DFT results

compound, case, theory, remark, result
the 180° domain wall on (10-10) in wurtzite Al0.926Mg0.037Zr0.037N, "the zigzag inversion boundary IDB*, one random arrangement of 216 sites", HSE06 on r2SCAN+rVV10 geometries, not checked against measurements, domain wall energy 218 mJ/m²; average domain wall migration barrier per unit area for a one-step advance of a flat wall 472 mJ/m²
180° domain wall on the (010) plane of Pca2_1 HfO2, "with the tetragonal pattern reversed and the polar layers in register, which is locally Pbca, at +1% biaxial strain across the polar axis", PBEsol, not checked against measurements, "domain wall energy -11.7 mJ/m²; E_b for whole-wall migration by one step, oxygen staying within its cation tetrahedron 595.2 mJ/m²; change of P across the DW, with O remaining inside its cation tetrahedron 102.0 μC/cm²"
180° DW on (100) in tetragonal BaTiO3, at -0.5% biaxial strain across the polar axis, r2SCAN, not checked against measurements; the domains themselves are metastable, domain wall energy 15.3 mJ/m²
180° domain wall on the (010) plane of Pca2_1 ZrO2, "with the tetragonal pattern reversed and the polar layers in register, which is locally Pbca, at -2% biaxial strain across the polar axis", HSE06 on r2SCAN+rVV10 geometries, not checked against measurements, "domain wall energy -42.1 mJ/m²; DW motion barrier, whole wall one step, O crossing the cation plane 196.2 mJ/m²"